DFT results

Formula, Symmetry, Case, Method, Remark, Result
amorphous InZnO_x (In/Zn = 5/1), -, "O atom (bonded to 3 In and 1 Zn; 3.15 Å from the defect) at an O vacancy (charge +2; the missing O was bonded to 1 In and 2 Zn; nearest metals In at 2.2 Å, Zn at 2.3 Å, Zn at 2.5 Å, In at 3.2 Å and In at 3.7 Å)", LAK on r2SCAN geometries, such values missed their lab check; a learned potential made the glass, quadrupole coupling C_Q of ¹⁷O 1.59 MHz
α-cristobalite SiO2(101) with 4.9 single silanols per nm², -, "band of the O-H stretch of hydrogen-bonded OH bonded to Si (the 3rd highest in wavenumber of 3 such; one mode per cell) at the reacting site after the step O-SiMe3* + Sn(NMe2)4 → O-Sn(NMe2)3* + SiMe3(NMe2) (earlier: SiMe3(NMe2) binds at O-H and loses NMe2 as HNMe2), 1.6 nm² cell", DFT-PBEsol, "not checked against measurements; the product may have lower forms; rough, from few k-points", "infrared intensity (per cell, summed over both in-plane directions) 2200 km/mol"
fluorinated α-Al2O3 (0001) surface with an F coverage of 10.2 nm⁻², -, "ligand transfer F* + AlH(CH3)2 → H* + AlF(CH3)2, which hands H to a top Al atom (originally bonded to 2 O and 2 F), 1.37 nm² cell", r2SCAN+rVV10, the starting site has a lower form, length of the new H-Al bond in the product 1.55 Å
reaction Ni(EtCp)* + H* → Ni* + EtCpH* on Ni/Si-terminated NiSi(010) (axes b < a < c), -, EtCpH: 1-ethylcyclopentadiene, r2SCAN+rVV10//rev-vdW-DF2, "the same calculation in rev-vdW-DF2 missed its lab check; the surface itself rearranges; only an estimate, as no saddle converged", activation barrier from the separately adsorbed reactants 2.54 eV
"cyclo[CH(SiCl3)CHCHCHCH](ads) on HfSi(210) (Si-terminated, axis convention b < c < a)", -, -, optB88-vdW//rev-vdW-DF2, the same calculation in rev-vdW-DF2 missed its lab check, "adsorption energy (negative if bound) -1.26 eV; formation energy (against HCl(g), SiH4(g), CH4(g) and H2(g)) 2.06 eV"
Ir, Fm-3m, "kink in a step parallel to the [1-10] direction on the (110) facet, unreconstructed, from the vicinal (15 17 -3) surface with kinks 8.1 Å apart and terraces 10.2 Å wide, mean over the Ir atoms with 7 neighbours within 3.25 Å", DFT-PBEsol, -, outward displacement from the bulk site (normal to the vicinal surface) -0.14 Å; mean change in its bond lengths from the bulk -2.4 %; centre of its occupied d states (relative to the Fermi level) -2.95 eV
amorphous fluorinated silicon oxide (SiOF) with 7 at.% fluorine (simulation cell Si36F8O68), -, "reaction Si-F + H2S → Si-SH + HF of one molecule with one Si-F bond, at one 1.58 Å bond picked as typical, with the attacked Si bonded to F at 1.58, O at 1.60, O at 1.62 and O at 1.62 Å, and the leaving F to 1 Si", rev-vdW-DF2 on r2SCAN+rVV10 geometries, "barely checked against measurements; the glass is a bond-switching model; probably about 0.2 eV too low, to judge by coupled cluster on molecules", transition-state energy (relative to the free gas and the empty glass) 1.66 eV; activation barrier (from the molecule's lowest state beside the bond) 2.07 eV
"amorphous multicomponent oxide with In, Ga and Zn cations in a mole ratio of 5:1:6", -, "O atom (bonded to 2 In and 1 Zn; 2.89 Å from the defect) at an O vacancy with one H 2.7 Å away (charge -1; as H on metal; the missing O was bonded to 1 In, 1 Ga and 1 Zn; the metals nearest to the vacant site are Ga at 1.6 Å, Zn at 1.7 Å, In at 2.3 Å, Zn at 3.2 Å and Zn at 3.7 Å)", HSE06 on r2SCAN geometries, "such values missed their lab check; a learned potential made the glass; it may ionize in a larger cell; metals trap two of the electrons, and in HSE06 such forms are almost never as stable as charge +1", quadrupole coupling C_Q of ¹⁷O 5.11 MHz
amorphous GaZnO_x (Ga/Zn = 1/1), -, "Ga atom (bonded to 5 O; 3.37 Å from the defect) at interstitial H (charge +1; as a hydroxyl; nearest metals Zn at 2.5 Å, Ga at 2.5 Å, Zn at 2.5 Å, Zn at 2.6 Å and Ga at 2.8 Å)", LAK on r2SCAN geometries, such values missed their lab check; a learned potential made the glass; includes a lasting rearrangement of the glass, quadrupole coupling C_Q of ⁷¹Ga 10.9 MHz
diamond (Fd-3m) with Tl_C defects at a concentration of 2.8×10²¹ cm⁻³ (site fraction 1.56%), -, "periodic array of neutral dopants, at the undoped r2SCAN lattice, no spin-orbit coupling", DFT-r2SCAN, not checked against measurements; the valence band edge is ill-defined, calculated mean energy of the lowest minority-spin impurity band in the gap (above the valence band edge) 0.77 eV; calculated bottom of the lowest minority-spin impurity band in the gap (above the valence band edge) 0.55 eV; calculated top of the lowest minority-spin impurity band in the gap (above the valence band edge) 1.53 eV; filling of the lowest minority-spin impurity band in the gap 96 %; share on Tl of the lowest minority-spin impurity band in the gap 29 %; share on Tl's neighbors of the lowest minority-spin impurity band in the gap 38 %
electron-impact cracking of Fe(C6H6)(C4H6) gas to Fe(C4H6)⁺ + C6H6 + 2e⁻, -, ligand: butadiene, ωB97M-V//ωB97X-D3(BJ), not checked against measurements; the double hybrid and the other functionals disagree, thermochemical threshold energy at 0 K 7.90 eV
H-covered AlN(0001), -, "reaction N2H4(g) + H* → N2H3* + H2(g) (exchange with a surface group; the molecule's H atom bonds to the surface group's H atom, and the rest of the molecule stays on the surface) at a surface Al atom, H on three top atoms in four, 1.00 nm² cell", HSE06-D3(BJ)//r2SCAN+rVV10, "its k-points omit Γ, so the gap may be too wide; other bonds change too", "calculated gap of the thin slab with its surface states (after the step, with any gaseous product gone) 5.06 eV; highest occupied level of the slab (after the step, with any gaseous product gone, relative to vacuum) -7.48 eV; lowest unoccupied level of the slab (after the step, with any gaseous product gone, relative to vacuum) -2.42 eV"